Calculated properties

*HCHO → *HCO + *H on CH<sub>2</sub>CHCHCH<sub>2</sub>*-precovered Mo(110), 1.8 CH<sub>2</sub>CHCHCH<sub>2</sub>* nm⁻², in-plane cell area 1.12 nm² / harmonic transition-state theory on RPBE//rev-vdW-DF2 (remark: the layer has a lower arrangement that the search missed; any barrier to entering the layer is left out) / log10 of the reactive sticking coefficient at 300 °C, neglecting site blocking by the layer 0.0
Si<sub>2</sub>H<sub>6</sub>* → SiH<sub>3</sub>SiH<sub>2</sub>* + H* step on rhodium(111) carrying 2.5 preadsorbed N,N'-dimethylacetamidinate (Me-amd) ligands per nm², 1.57 nm² cell, Me-amd: N,N'-dimethylacetamidinate / harmonic transition-state theory on r²SCAN+rVV10//rev-vdW-DF2 (remark: the same calculation in rev-vdW-DF2 missed its lab check on clean surfaces' barriers; the saddle has no imaginary mode on a rigid slab; the saddle is mainly another motion than the bond's breaking; the slab's lower magnetic state isn't used; further bonds break past the saddle) / log10 of the reactive sticking coefficient at 300 °C, neglecting site blocking by the layer -2.6
reaction N2H4* → 2 NH2* on Ru(0001) precovered with 1.3 dmpd per nm², 1.59 nm² cell, dmpd: 2,4-dimethylpentadienyl / harmonic transition-state theory on RPBE//rev-vdW-DF2 (remark: any barrier to entering the layer is left out) / log10 of the reactive sticking coefficient at 300 °C, neglecting site blocking by the layer -2.3
reaction Ir(MeCp)(chd)* → Ir(cyclo[CH2CHCHCHCHCH])(MeCp)* + H* on Ir(111) precovered with 5.6 CO per nm², 1.61 nm² cell, chd: 1,3-cyclohexadiene / harmonic transition-state theory on RPBE//rev-vdW-DF2 (remark: any barrier to entering the layer is left out; may be too fast, as any rise to the separated fragments isn't counted) / log10 of the reactive sticking coefficient at 300 °C, neglecting site blocking by the layer -11.5